DFT results

## trigonal AlCo2Si2 in P-3m1, Mg_{Si} defect, 16.7% Mg substitution
r2SCAN results
lattice parameter along the a axis: 3.930 angstrom
c-axis length: 4.671 angstrom
mean dopant-site bond length (CN = 11): 2.639 angstrom
change in average atomic volume: 3.861 %

## tetragonal InPd6Fe in P4/mmm
optPBE-vdW results
mean density of states in a window of roughly ±0.4 eV centred on EF: 0.839 states/eV per atom
near-EF spin polarization: -20.46 %
largest local spin magnetic moment μ_spin: 3.208 μ_B

## rhombohedral Pd3Se4 in R-3m, Te_{Se} defect (site 1 of 2), 1/16 substitution
r2SCAN+D3(BJ) results
lattice parameter along the a axis: 3.765 angstrom
c-axis length: 33.59 angstrom
mean dopant-site bond length (CN = 3): 2.638 angstrom
change in average atomic volume: 1.266 %

## trigonal SnAlO3 in P-31m, Zn_{Al} defect, 1/6 substitution
r2SCAN+D3(BJ) results
theoretical maximum gap around the Fermi energy: 2.354 eV
theoretical E_LUMO − E_HOMO: 0.000 eV

## orthorhombic Ti2PbO5 in Pmmn, V_{O}^{0} defect (2-fold site), 32 atoms per supercell
B1WC results
theoretical maximum gap around the Fermi energy: 1.997 eV
theoretical E_LUMO − E_HOMO: 1.567 eV

## tetragonal Cu3PdPt2 in P4/mmm
MACE-MPA-0 (machine-learned potential) results
C44: 96.44 GPa
Hill-averaged Poisson ratio: 0.346
polycrystalline longitudinal elastic wave velocity vl: 4.086 km/s
speed of sound (shear waves, polycrystal): 1.981 km/s
θD^el: 276.1 K

## trigonal Mg5CaP4 in P-3m1
HSE06 results
lattice parameter along the a axis: 4.186 angstrom
c-axis length: 13.46 angstrom
mass density: 2.320 g/cm3
average nearest-neighbor distance: 2.616 angstrom
shortest interatomic distance: 2.538 angstrom

## Sc2C3N6 in R-3c, B substituting for C, 1 in 12
DD-RSH-CAM results
theoretical maximum gap around the Fermi energy: 3.284 eV
theoretical E_LUMO − E_HOMO: 2.586 eV
net μ_spin per cell: 1 μ_B
largest local spin magnetic moment μ_spin: 0.283 μ_B

## tetragonal ordered Ta1.5Nb0.5Mn in P4/mmm
r2SCAN results
atomic volume: 15.5 Å³ per atom

## ScPt2In, (110) film, about 7 Å thick
r2SCAN results
mean density of states in a window of roughly ±0.2 eV centred on EF: 0.349 states/eV per atom

## Sr2AgZn in Amm2, (010) surface, 4.5 Å film
r2SCAN results
average nearest-neighbor distance: 2.936 angstrom
slab thickness d between the centres of the outermost atoms: 2.944 angstrom
shortest interatomic distance: 2.636 angstrom

## trigonal dimolybdenum carbide in P-31m, Mg_{Mo} defect, 1/18 substitution
HSE06 results
ΔE_sub: 0.40 eV